First-principles data

Bi2Sb2Se3Te3 [Imm2, no. 44] / AM05 / density of electronic states g(E) within roughly 0.2 eV on either side of the Fermi level 0.595 states/eV per atom
BaLaTi2O6 [P4/mmm, no. 123], at a pressure of 10 GPa / BLYP / density of electronic states g(E) within roughly 0.2 eV on either side of the Fermi level 0.258 states/eV per atom
NbRuIrCu [Pmmm, no. 47], +1.2% biaxial strain parallel to (001) / r2SCAN meta-GGA / density of electronic states g(E) within roughly 0.2 eV on either side of the Fermi level 0.893 states/eV per atom / Fermi velocity averaged over the Fermi surface 2.972 10⁵ m/s / energy difference ΔE with respect to the unstrained lattice 4.152 meV atom⁻¹ / average in-plane stress (tensile positive) 4.097 GPa
Fe2NiAlC [P4/mmm] / DFT-LDA / density of electronic states g(E) within roughly 0.2 eV on either side of the Fermi level 0.882 states/eV per atom / spin polarization around the Fermi energy -46.99 % / Hill shear modulus 124.3 GPa / VRH Young's modulus 321.2 GPa / elastic stiffness coefficient c11 533.7 GPa / elastic stiffness coefficient c12 153.6 GPa